According to PBEsol ΔSCF on r2SCAN+rVV10 geometries, a surface Hf atom (bonded to 5 F, and to F of the adsorbate; 0.1 Å above the adsorbate-free surface's top heavy atom) beside reacted F2 (split into 2 × F (on Hf)) on HfO2(-111) (monoclinic, fluorinated, F coverage 18.3 nm⁻²) (coverage 0.76 × 10¹⁴ cm⁻²) (remark: its lab check passed, but had no case like this; the surface is metastable, as it has a lower form; its calibration, in a metal, may not carry over; other products may be lower; less sure for a transition metal in a compound) has an E_B(Hf 4f7/2) (adsorbate-free surface E_vac = 0, calibrated to one experimental line) of 25.33 eV.